Computed values

When Y$_5$ScAu$_6$ intermetallic (space group Immm, no. 71) is calculated with r²SCAN, the Bader partial charge averaged over Y sites is 1.73 e, the Bader partial charge averaged over Sc sites is 1.65 e and the Bader partial charge averaged over Au sites is -1.72 e.
We ran r²SCAN on La8CoRh2Pd (space group P2/m) and found that its ρλ figure of merit along the worst transport axis is 35.7 ×10⁻¹⁶ Ω m².
When BN (space group Fmm2, no. 42) is calculated with r²SCAN+rVV10 (remark: elastically unstable), the C$_{11}$ is 920 GPa, the C$_{12}$ is 3.6 GPa, the C$_{13}$ is 201 GPa, the C$_{22}$ is 37.3 GPa, the C$_{23}$ is -7.1 GPa and the C$_{33}$ is 926 GPa.
We ran r²SCAN on Hf$_2$MnCo intermetallic (space group Fm$\bar{3}$m, no. 225) and found that its ε′(633 nm) is 5.7 and its imaginary part of the dielectric function at 633 nm is 19.